Mg2C [Fm-3m], (110) facet, 11.5 Å film
functional: HISS
electron affinity: 2.9 eV

Sc2AlN [P6_3/mmc], Zn_Al defect, 1 in 8
functional: DFT (r2SCAN)
lattice constant a: 3.207 Å
lattice constant c: 14.47 Å
mean distance from the doped site to its 12 nearest neighbours: 3.107 Å
change in volume per atom: -0.065 %